According to MS1, BiPtHf6 [Pm-3, no. 200] has a density of states within about 0.4 eV of the Fermi energy of 0.845 states/eV per atom. At the r2SCAN level, Bi2Rh3S2 [I2_13, no. 199] shows a density of states within about 0.4 eV of the Fermi energy of 0.481 states/eV per atom. According to HISS, a tin substitutional on germanium (Sn_Ge) in V2Sc2Ge2N [I4/mmm, no. 139] (on 1 of 10 sublattice sites) (remark: doubtful: the cell isn't fully relaxed) has a density of states within about 0.4 eV of the Fermi energy of 0.388 states/eV per atom. According to PBEsol, a tellurium substitutional on molybdenum (Te_Mo) in cubic perovskite MoBaO3 (on 1 of 8 sublattice sites) has a density of states within about 0.4 eV of the Fermi energy of 0.359 states/eV per atom. At the PBEsol level, Sc4CNSeS [P2/m, no. 10] shows a density of states within about 0.4 eV of the Fermi energy of 0.261 states/eV per atom and an enthalpy of mixing ΔH_mix from the P2/m end members Sc4CNSe2 and Sc4CNS2 of 10.23 meV per atom. According to SCAN, Sn substituting for Nb in NbRh3 [Pm-3m] (25% Sn) has a density of states within about 0.4 eV of the Fermi energy of 0.633 states/eV per atom. At the LDA level, a gold substitutional on platinum (Au_Pt) in fluorite-type Sn2Pt (on 1 of 8 sublattice sites) shows a density of states within about 0.4 eV of the Fermi energy of 0.383 states/eV per atom. At the HSE06 level, a neutral lanthanum vacancy (V_La) (20-fold site) in Ag2Pt7La3 [C2/m, no. 12] (36 atoms per supercell) shows a density of states within about 0.4 eV of the Fermi energy of 0.407 states/eV per atom. According to r²SCAN+rVV10, PdPtF5 [C2/c, no. 15] (remark: doubtful: a missing or small moment may come from starting with too little spin, or none) has a density of states within about 0.4 eV of the Fermi energy of 0.407 states/eV per atom. At the LDA level, a neutral arsenic antisite on the phosphorus site (As_P) in In2BPAs2 [Imm2, no. 44] (30 atoms per supercell) shows a density of states within about 0.4 eV of the Fermi energy of 0.116 states/eV per atom. According to PBEsol, Rh substituting for Co in HfCo4Ag [F-43m] (1 in 16) has a density of states within about 0.4 eV of the Fermi energy of 1.220 states/eV per atom, a spin polarisation in the vicinity of the Fermi level of -57.09 % and a maximum local spin moment of 1.304 μB. At the r2SCAN level, a selenium substitutional on nitrogen (Se_N) (site 4 of 4) in Zr7HfN8 [C2/m, no. 12] (on 1 of 24 sublattice sites) shows a density of states within about 0.4 eV of the Fermi energy of 0.332 states/eV per atom. According to r2SCAN, Ga2Co5Fe [I4/mmm, no. 139] has a density of states within about 0.4 eV of the Fermi energy of 0.607 states/eV per atom, a spin polarisation in the vicinity of the Fermi level of -47.67 % and a maximum local spin moment of 3.069 μB. At the HSE06 level, Zr4AuC2As [P-6m2] shows a density of states within about 0.4 eV of the Fermi energy of 0.407 states/eV per atom. At the HSE06 level, a neutral Nb-on-Ni antisite (site 1 of 2) in NbNi2 [P63/mmc] (36-atom cell) shows a density of states within about 0.4 eV of the Fermi energy of 0.899 states/eV per atom. At the r²SCAN+SOC level, a cadmium substitutional on aluminum (Cd_Al) in AlAu [Cmcm, no. 63] (on 1 of 12 sublattice sites) shows a density of states within about 0.4 eV of the Fermi energy of 0.252 states/eV per atom.